With PBEsol, we obtain for LaAuZn (space group Pnma) a B0 of 80 GPa.

With r2SCAN+SOC, we obtain for Sr3LiPd3 (space group Cmcm) a density of states within about 0.4 eV of the Fermi energy of 0.404 states/eV per atom.

With PBEsol+DMFT, we obtain for monoclinic Ti2NbMoSe8 (space group Cm, no. 8) ((100)-plane biaxial strain: +0.5%) a calculated electronic band gap of 0.00 eV.

With vdW-DF2, we obtain for tetragonal LuMn2Sn2 (space group I4/mmm, no. 139) (using the LuMn2Ge2 cell parameters) a net magnetization of 0.83 μ_B/atom.